DFT results

1. YRh₂Bi₂(010) surface (No. 59), 7.1 Å thick film: DFT (r2SCAN) mean distance to the nearest neighbour 2.804 Å, distance between the film's outermost nuclei 5.004 Å, shortest distance between two atoms 2.666 Å
2. CoGa₂(001) surface (No. 63), 6.9 Å thick film: DFT (r2SCAN) mean distance to the nearest neighbour 2.361 Å, distance between the film's outermost nuclei 5.164 Å, shortest distance between two atoms 2.311 Å